First-principles data

Calculations on intermetallic Ba2PdCu (space group #160) with HSE06 hybrid DFT yield a formation energy of -0.40 eV atom⁻¹.
Calculations on intermetallic WMoRu2 (space group #123) with SOGGA yield a formation energy of 0.07 eV atom⁻¹.
With optB86b-vdW, we obtain for NiC2N2SeS (space group #8) (remark: doubtful: it includes the strain energy of another functional's geometry) a formation energy of 0.22 eV atom⁻¹.
Calculations on MgZn4S3Se2 (space group #160) with DFT-LDA yield a formation energy of -0.92 eV atom⁻¹.
With DFT-LDA, we obtain for CaCu2SiS4 (space group #121) a formation energy of -1.01 eV atom⁻¹.
With TPSS, we obtain for K2BaMo2O8 (potassium barium molybdenum oxide) (space group #166) (remark: doubtful: it includes the strain energy of another functional's geometry) a formation energy of -2.28 eV atom⁻¹.
Calculations on Ca2Ni4B4ON (space group #65) with DFT (PBEsol) yield a formation energy of -0.87 eV atom⁻¹.
With HSE06 hybrid DFT, we obtain for AuZn2Al (space group I-4m2) a formation energy of -0.11 eV atom⁻¹.